Calculated properties

formula & space group & case & functional & remark & substitution energy E_sub [eV] \\
\hline
ε-HfH2 & I4/mmm & W substituting for Hf, 1 in 16 & r²SCAN+rVV10 & doubtful: it includes the strain energy of another functional's geometry & 3.15 \\
Al5 In1 N6 & Cm & Ga at the Al position (site 4 of 5), 1 out of 10 & DFT-LDA & - & 1.84 \\
C5 Si3 Ti2 & Cm & B at the C position (site 1 of 5), 1 out of 15 & DFT (PBEsol) & - & 1.71 \\
ordered W0.5Mo0.5SeTe & P3m1 & S at the Se position (site 1 of 4), 1 out of 12 & DFT-LDA & doubtful: it includes the strain energy of another functional's geometry & -0.52 \\
Al6 Nb1 Ti1 & C2/m & Zn at the Al position (next to 8 Al, 1 Nb and 3 Ti), 1 out of 18 & TPSS & doubtful: it includes the strain energy of another functional's geometry & 0.46 \\
Mo2SeTe3 & P3m1 & S substituting for Se, 1 in 4 & PET-MAD-S 1.6 (machine-learned potential) & doubtful: it includes the strain energy of another functional's geometry & -0.19 \\
eta-carbide-type Zr4Pd2O & - & F at the O position, 1 out of 4 & SevenNet-l3i5 (machine-learned potential) & - & 1.14 \\
ordered MgGe0.5Si0.5N2 & Pc & C at the N position (site 1 of 4), 1 out of 16 & DFT-LDA & - & 4.65 \\
AgAlSSe & R3m & As substituting for Se, under +3% of biaxial strain in the (0001) plane (on the ordered crystal's own axes), 1 in 7 & r²SCAN+D3(BJ)-ATM & - & 0.88 \\
Hf5 N6 Ti1 & P-3m1 & Ta at the Hf position (site 2 of 3), 1 out of 20 & DFT (PBE) & doubtful & 1.54 \\
ordered HfS0.5Se1.5 & P3m1 & Bi at the S position, 1 out of 4 & r²SCAN+D3(BJ) & - & 3.74 \\
ordered LiIn0.5Al0.5S2 & I-4 & Ga at the In position, 1 out of 4 & PET-OMat-S+D3(BJ) (machine-learned potential) & - & -0.31 \\
Cu2 Sc1 & I4/mmm & Ag at the Cu position, 1 out of 18 & revPBE & doubtful: it includes the strain energy of another functional's geometry & 0.11 \\
2H-MoS2 & - & As at the S position, +1.5% biaxial strain in the (0001) plane, 1/16 doping & DFT-LDA & doubtful: it includes the strain energy of another functional's geometry & 2.03 \\
B6 Y1 & Pm-3m & Hf at the Y position, 1 out of 8 & MACE-MPA-0 (machine-learned potential) & - & 2.38 \\
Te5 Zr1 & Cmcm & W at the Zr position, 1 out of 6 & rev-vdW-DF2 & - & 3.86 \\